DFT results

L12 TaCo$_3$ (space group Pm-3m) by PBEsol -> lattice parameter a 3.589 Å; vs measured: a = 3.647 Å (α, fcc)
Mo2S3Se (space group Pmn21) by PBE+D3(BJ) -> lattice parameter a 3.179 Å, length of lattice vector b 12.28 Å, c lattice constant 5.499 Å
In$_2$NAs (space group P3m1), cadmium on the indium site (4-fold site), 25% Cd by PBE -> lattice parameter a 3.794 Å, c lattice constant 6.944 Å, average distance from the dopant atom to the nearest neighboring atom 2.234 Å, volumetric strain based on volume per atom -2.833 %
TaNbAl6 (space group C2/m) by PBE -> lattice parameter a 9.427 Å, length of lattice vector b 3.857 Å, c lattice constant 7.713 Å, mass density 5.655 g/cm³, average nearest-neighbor distance 2.725 Å, conventional-cell β 114.1 degrees
MgCd$_5$S$_3$Se$_3$ (space group P3m1) by PBE -> lattice parameter a 4.270 Å, c lattice constant 20.87 Å
W3MoS8 (space group Pmm2), P substituting for S (site 2 of 4), 1 in 16 by PBE+D3(BJ) -> lattice parameter a 3.164 Å, length of lattice vector b 11.93 Å, c lattice constant 5.480 Å, ⟨d$_{NN}$⟩ (dopant site, 3-fold coordination) 2.417 Å, volumetric strain based on volume per atom -0.870 %
beta-Si3N4 (space group P63/m), O substituting for N (site 1 of 2), 1 in 16 by PBEsol -> lattice parameter a 7.580 Å, c lattice constant 2.967 Å, ⟨d$_{NN}$⟩ (dopant site, 3-fold coordination) 1.803 Å, volumetric strain based on volume per atom 0.663 %
ZrTiN2 (space group P4/mmm) by PBE -> lattice parameter a 3.148 Å, c lattice constant 4.447 Å